We ran r²SCAN on Ba2NpF8 [C2/m] and found that its site moments (Np) is 2.58 μB.
When Fe2Ni3Pd2 [C2/m, #12] is calculated with r²SCAN, the site moments (Fe) is 3.21 μB and the site moments (Pd) is 0.31 μB.
We ran r²SCAN on BaPu(AsO4)2 [C2/m, #12] and found that its site moments (Pu) is 3.51 μB.
When K4Y3PuSe8 [R-3m, #166] is calculated with r2SCAN+rVV10, the site moments (Pu) is 4.81 μB.
When CoCm2(SO4)2(TeO3)2 [P-1, #2] is calculated with r2SCAN+U, the site moments (Co) is 2.62 μB.
When TiTa2Mn3 [P4/mmm, #123] is calculated with r²SCAN, the site moments (Ti) is -0.27 μB and the site moments (Ta) is -0.13 μB.
When Mg7Mn [P-6m2] is calculated with r²SCAN, the site moments (Mn) is 4.31 μB.
When Nb3CrMn2 [P4/mmm, #123] is calculated with r²SCAN, the site moments (Cr) is 1.03 μB and the site moments (Mn) is 0.29 μB.
When ScMn3Ge2 [P63/mmc, #194] is calculated with r²SCAN, the site moments (Sc) is -0.10 μB and the site moments (Ge) is -0.08 μB.
We ran r2SCAN+rVV10 on La6GeSe4 [Cmcm] and found that its site moments (Ge) is -0.04 μB.
We ran r²SCAN on PbPuO5 [C2/c, #15] and found that its site moments (Pu) is 0.09 μB.
When Co3Rh2 [Immm, #71] is calculated with r²SCAN, the site moments (Rh) is 0.91 μB.